Cs2YbCl4 [I4/mmm], (001) plane strained biaxially by -0.75% / HSE06 hybrid DFT / lowest optical phonon at the zone centre (negative if imaginary) 33.00 cm⁻¹
wurtzite MgTe [P63mc], +1.5% biaxial strain in the (0001) plane, other dimensions held / WC (remark: without LO-TO splitting) / highest zone-center phonon frequency 251 cm-1